Simulation summary

At the r²SCAN level, monoclinic CuFe₂Ni₈ (space group C2/m) shows a first-neighbor distance r(Fe–Ni) of 2.44 Å, a first-neighbor distance r(Ni–Ni) of 2.44 Å and a first-neighbor distance r(Ni–Cu) of 2.48 Å.
At the r²SCAN level, GdScO3 (space group R-3c) shows a calculated direct band gap of 4.33 eV.
According to r²SCAN, Na14Cd2O9 (space group P-3) has an elastic stiffness constant C11 of 97.4 GPa, an elastic stiffness constant C12 of 33.8 GPa, an elastic stiffness constant C13 of 38.3 GPa, an elastic stiffness constant C33 of 87.4 GPa, an elastic stiffness constant C44 of 30.9 GPa and an elastic stiffness constant C14 of -0.2 GPa.
According to r²SCAN, monoclinic Al₃Ca₂Cu₇ (space group P2/m) has an elastic stiffness constant C46 of 0.4 GPa.
At the r²SCAN level, hexagonal BiF₃ (space group P6₃/mmc) shows a VB1–VB2 splitting of 0.00 eV.
According to r²SCAN, hexagonal Pd₂S₆TeV₃ (space group P-62m) has a mean ε2 over 800–2500 nm (interband only, no Drude term) of 19.
At the r²SCAN level, hexagonal FeGe₂In₃Sc₃ (space group P-62m) shows a number of 5p electrons per indium atom in filled states of 2.3, an occupied In 5p band center relative to the Fermi level of -3.67 eV, a number of 4s electrons per germanium atom in filled states of 1.3, an occupied Ge 4s band center relative to the Fermi level of -9.06 eV, a number of 4p electrons per germanium atom in filled states of 3.2 and an occupied Ge 4p band center relative to the Fermi level of -3.12 eV.
According to r²SCAN, orthorhombic MnSi₂Ti (space group Pbam) has a first-neighbor distance r(Mn–Si) of 2.30 Å and a first-neighbor distance r(Ti–Si) of 2.59 Å.